First-principles data

r2SCAN run on Fe2SiB2 (P4/mbm) finished: mean atomic volume = 8.5 Å³/atom
r2SCAN run on Zr10Sn3Ge4 (P31m), no spin finished: formation energy per atom = -0.77 eV per atom
G0W0 from r2SCAN, before the exciton run on orthorhombic CaHfO3 (Pnma) finished: calculated Eg (G0W0, no excitonic correction) = 6.88 eV
r2SCAN run on Pt₃Ni₂ (R3̄m) finished: mean atomic volume = 13.9 Å³/atom
r2SCAN+rVV10 run on Th₂CSe(101̄4) (R3̄m) finished: surface energy γ = 1.26 J/m^2
r2SCAN run on PbCuPd₅Mn₃ (C2/m) finished: calculated bandgap energy = 0.00 eV
r2SCAN run on Sr5V3O12I (P63/m) finished: EST(h⁺) = 0.12 eV, self-trapped hole (STH) level above Ev = 1.55 eV
r2SCAN run on AlZrPt₂(101̄3) (P6₃/mmc) finished: electron work function = 4.20 eV
HSE06 run on HgMo2Se4 (P-3m1) finished: calculated bandgap energy = 0.81 eV
r2SCAN run on TlAgF2 (Pnma), no spin finished: formation energy per atom = -1.52 eV per atom
r2SCAN run on Cs₃KLi₂P₂O₈ (P1) (remark: with most of the surface rearranged) finished: Wulff shape flatness = 1.14, dominant facet family's share of the equilibrium crystal shape (ECS) area = 25 %, sphericity of the Wulff shape = 0.87
the study of doping limits (r2SCAN, against HSE06's band edges) run on MgCs₂O₂ (Ibam) finished: lowest Fermi level attainable by p-type doping, referenced to the VBM = 0.03 eV